First-principles data

Q: What does PBEsol give for BaIn2TeSe3 (space group C2) (-3% equibiaxial strain in (100)) (remark: without LO-TO splitting)?
A: The ω_max(Γ) is 227 cm^-1.

Task: estimate the HSE06 result for Cu3AsS4 (space group P-43m) (-2% uniaxial strain along [110]).
Answer: strain energy per atom 2.144 meV per atom and tension-positive uniaxial stress -1.885 GPa

Task: estimate the optB86b-vdW result for PtNi2Si (space group I4/mcm).
Answer: formation enthalpy -0.50 eV/atom

Q: What does r²SCANh give for GaB2P2Sb (space group P3m1) (pressurized to 20 GPa) (remark: doubtful: the step to a band edge, which was taken from another method's bands, may not hold here)?
A: The calculated band-gap energy is 0.37 eV.